AgAl5 (space group C2/m) by DFT-r2SCAN => mean density of states in a window of roughly ±0.2 eV centred on E_F 0.353 states/eV per atom
PtAgCu3 (space group R3m) by EAM (force field) (remark: without LO-TO splitting) => maximum zone-center phonon frequency (no LO-TO splitting) 252 cm-1
monoclinic SnZrCa2N4 (space group P2/m) by DFT-PBEsol => theoretical minimum direct energy gap 1.112 eV
monoclinic AlCdSbTe (space group Cm) by DFT-PBEsol => mean atomic volume 31.4 Å³/atom